Simulation summary

When Pb4SnSe2Te3 (R3m) is calculated with HSE06 hybrid DFT, the theoretical lowest direct band-gap energy E_dir is 0.615 eV.

When Sn3Ge5 (P-4m2) is calculated with HISS (remark: doubtful), the theoretical lowest direct band-gap energy E_dir is 0.320 eV.

When Li₄TeSeS₄ (C2/m) is calculated with DD-RSH-CAM, the theoretical lowest direct band-gap energy E_dir is 2.198 eV.

When WPtSrO₆ (P312) is calculated with mBJ, the theoretical lowest direct band-gap energy E_dir is 2.829 eV.